First-principles data

r2SCAN+rVV10 gives cubic FeNi₃(110) on 1T-PdTe₂(0001) a work of separation of 2.60 J/m², a shortest distance across of 2.46 Å and a contact potential of -0.543 eV.
r2SCAN+rVV10 gives hexagonal Nb₄AlC₃(0001) on trigonal GaAsO₄(0001) (remark: this method failed a lab check: work of separation) a work of separation of 3.27 J/m².
r2SCAN+rVV10 gives kagome CoSn(20-21) on tetragonal YSi₂(103) a work of separation of 2.09 J/m², a shortest distance across of 2.14 Å and a contact potential of 0.416 eV.
r2SCAN+rVV10 predicts that tetragonal MgAs₄(103) on cubic ZnS(110) has a work of separation of 0.659 J/m², a shortest distance across of 2.38 Å and an interface dipole of 0.170 eV.
r2SCAN+rVV10 predicts that fcc Cu(111) on tetragonal AuI(001) (remark: this method failed a lab check: work of separation) has a work of separation of 0.526 J/m².
r2SCAN+rVV10 predicts that tetragonal MoSi₂(001) on cubic TmAu(100) has a work of separation of 3.76 J/m², a shortest distance across of 2.74 Å and a contact potential of 0.971 eV.
r2SCAN+rVV10 gives C15 NdPt₂(110) on bcc W(110) a work of separation of 4.16 J/m², a shortest distance across of 2.48 Å and a contact potential of -1.36 eV.
r2SCAN+rVV10 predicts that fcc Au(100) on tetragonal HgCdTe₂(001) [zincblende (100)] (remark: this method failed a lab check: work of separation) has a work of separation of 0.835 J/m².
r2SCAN+rVV10 predicts that trigonal CaMg₂Sb₂(0001) on orthorhombic BaB₂Se₆(001) has a work of separation of 0.456 J/m², a shortest distance across of 2.71 Å and an interface dipole of -0.548 eV.
r2SCAN+rVV10 gives LiYF₄(101) (scheelite structure) covered by Pt(111) (remark: this method failed a lab check: a work of adhesion's change between two substrates) a work of separation of 0.480 J/m², a work of adhesion (at most twice the metal's surface energy) of 0.481 J/m² and a contact angle of 140 degrees.
r2SCAN+rVV10 gives Fm-3m Rh(111) on Pm-3m SrHg(111) a work of separation of 2.52 J/m², a shortest distance across of 2.69 Å and a contact potential of 2.25 eV.
r2SCAN+rVV10 predicts that hexagonal AlB₂(10-11) on δ-Ni₂Si(001), fit 4 has a work of separation of 2.92 J/m², a shortest distance across of 2.05 Å and a contact potential of -0.405 eV.
r2SCAN+rVV10 predicts that hexagonal LiO(0001) on TiO₂(101) [P4₂/mnm] has a work of separation of 0.531 J/m², a shortest distance across of 1.85 Å and an interface dipole of -1.54 eV.
r2SCAN+rVV10 predicts that cubic Co₂MnSi(111) on α-GaGeTe(0001) (remark: this method failed a lab check: work of separation) has a work of separation of 1.32 J/m².
r2SCAN+rVV10 gives hexagonal PtSb(10-11) on cubic PbSe(100) (remark: this method failed a lab check: work of separation) a work of separation of 1.00 J/m².
r2SCAN+rVV10 predicts that tetragonal SrWO₄(001) on tetragonal Sr₂TiO₄(001) has a work of separation of 0.941 J/m², a shortest distance across of 2.11 Å and an interface dipole of 2.78 eV.
r2SCAN+rVV10 gives Cmc21 Ag2GeS3(100) on P63/mmc MoTe2(0001) a work of separation of 0.304 J/m², a shortest distance across of 3.50 Å and an interface dipole of 0.246 eV.
r2SCAN+rVV10 predicts that cubic NaBr(100) on cubic BaSe(100) has a work of separation of 0.260 J/m², a shortest distance across of 3.00 Å and an interface dipole of -0.0842 eV.
r2SCAN+rVV10 predicts that tetragonal CuGaSe₂(110) on cubic SrTiO₃(110) has a work of separation of 1.04 J/m², a shortest distance across of 1.89 Å and an interface dipole of 1.11 eV.
r2SCAN+rVV10 gives cubic SrO(100) on trigonal Cs₂PtC₂(10-10) a work of separation of 0.234 J/m², a shortest distance across of 3.24 Å and an interface dipole of 0.668 eV.
r2SCAN+rVV10 gives hexagonal LiPd(10-10) on orthorhombic Ba₂ZnAs₂(110) (remark: this method failed a lab check: work of separation) a work of separation of 1.30 J/m².
r2SCAN+rVV10 predicts that R-3m Ti5Al2C3(0001) on Fm-3m Al(111) has a work of separation of 3.62 J/m², a shortest distance across of 2.64 Å and a contact potential of 0.701 eV.
r2SCAN+rVV10 predicts that orthorhombic TcP₃(100) on orthorhombic AlGaN₂(010) [wurtzite (10-10)], fit 3 has a work of separation of 1.57 J/m², a shortest distance across of 1.75 Å and an interface dipole of 0.642 eV.
r2SCAN+rVV10 gives Fm-3m CoSi2(111) on R3m MoS2(0001) (remark: this method failed a lab check: work of separation) a work of separation of 0.378 J/m².